Computed values

Calculations on O vacancy in La4Bi2O9 [P1] (site 1a at 0.17 0.6 0.58) with r2SCAN with HSE06 band edges yield a (+/2+) charge transition level above the VBM of 2.55 eV and a (+/2+) charge transition level below the CBM of 1.06 eV. With HSE06, we obtain for substitutional Mg on the Hf site next to substitutional Ta on the Hf site in polar orthorhombic hafnia [No. 29] (remark: some electrons of Mg_Hf–Ta_Hf(-6) may be the host's own; Mg_Hf–Ta_Hf(-6) may not be converged; some electrons of Mg_Hf–Ta_Hf(-7) may be the host's own; Mg_Hf–Ta_Hf(-7) may not be converged) a (7−/6−) charge transition level above the VBM of 6.05 eV and a (7−/6−) charge transition level below the CBM of 0.03 eV. With HSE06, we obtain for Ge on Zn's site in chalcopyrite ZnGeP2 [I-42d] a (+/2+) charge transition level above the VBM of 1.19 eV, a (+/2+) charge transition level below the CBM of 0.70 eV, a (0/+) charge transition level above the VBM of 1.43 eV and a donor ionization energy (0/+) of 0.46 eV. Calculations on Zn vacancy in ZnSn2O5 [Cmcm] with r2SCAN with HSE06 band edges (remark: further charges may be stable) yield a (0/2+) charge transition level above the VBM of 0.33 eV, a (0/2+) charge transition level below the CBM of 2.41 eV, a (2−/−) charge transition level above the VBM of 1.75 eV and a (2−/−) charge transition level below the CBM of 0.99 eV. With HSE06, we obtain for Mg on Si's site next to S on C's site in 4H-SiC [P63mc] a (0/+) charge transition level above the VBM of 0.38 eV and a donor ionization energy (0/+) of 2.76 eV. With r2SCAN, we obtain for substitutional Mg on the Ge site in hexagonal germania (remark: the host may rearrange around Mg_Ge(+1); the host may rearrange around Mg_Ge(+2)) a (+/2+) charge transition level above the VBM of -0.84 eV. With r2SCAN with HSE06 band edges, we obtain for a vacant Te site in Cu2HfSeTe2 [No. 12] (site 4i at 0.42 0 0.63) a (0/2+) charge transition level above the VBM of 0.15 eV and a (0/2+) charge transition level below the CBM of 0.74 eV. Calculations on Li on Hg's site in HgCd2SeS2 [Cmc21] with HSE06 (remark: further charges may be stable) yield an acceptor ionization energy (−/0) of 0.05 eV and a (−/0) charge transition level below the CBM of 1.34 eV.